With AM05, we obtain for HfCrAs₂ (space group P3̄m1) (+2% biaxial strain in the (0001) plane) a net magnetic moment μ of 0.00 μB per atom.

With G0W0+BSE, we obtain for AlK₂H₅ (space group P4/mmm) an exciton binding energy (lowest direct state) of 0.882 eV and an index of refraction n at a wavelength of 589 nm accounting for electron-hole attraction of 1.740.

With PBEsol, we obtain for LaYOs4 (space group F-43m) an unscreened plasma energy averaged over polarisation directions of 4.189 eV, a directionally averaged resistivity–mean free path product of 10.10 10⁻¹⁶ Ω m² and a Poisson's ratio νH in the Hill approximation of 0.471.

Calculations on CdLiNaO₂ (space group C2/m) with HSE06 yield a unit-cell parameter a of 11.57 Å, a b-axis lattice constant of 3.395 Å, a cell length c of 6.705 Å, a ρ_calc of 4.441 g/cm^3, an average distance from each atom to its closest neighbor of 2.055 Å and an angle between the a and c axes of the conventional cell of 98.25 deg.

Calculations on ZrSn₄S₉Te (space group P3m1) with BEEF-vdW yield a formation energy from the elements of -0.62 eV/atom.

Calculations on V₂YLaO₈ (space group I4̄) with HISS yield a calculated lowest direct band-gap energy E_dir of 5.249 eV.

With HSE06+BSE, we obtain for Lu2CN2O2 (space group P63/mmc) (remark: doubtful) an exciton binding energy (lowest direct state) of 0.705 eV and an index of refraction n at a wavelength of 589 nm accounting for electron-hole attraction of 2.001.

With GW (G₀W₀@r2SCAN), we obtain for NaH4WNS4 (space group I-4) a calculated lowest direct band-gap energy E_dir of 3.686 eV.

With r2SCAN+rVV10, we obtain for Mo₂TaS₂Se₄ (space group P3m1) a DOS within ~0.2 eV of EF of 0.476 states/eV per atom.

Calculations on SnSi₃ (space group Cm) (+3% biaxial strain in the (001) plane) with LDA yield a softest optical mode frequency at q = 0 (negative if unstable) of 64.89 cm-1.

Calculations on ZnRhV (space group P4/nmm) with PET-MAD-S 1.6 (machine-learned potential) yield a V/N of 13.5 A^3/atom.

With PBEsol, we obtain for NaLiBe2Sb2 (space group P-3m1) (+2.4% uniaxial strain along [11-20]) a strain energy of 3.476 meV/atom and a uniaxial tensile stress (negative in compression) of 2.341 GPa.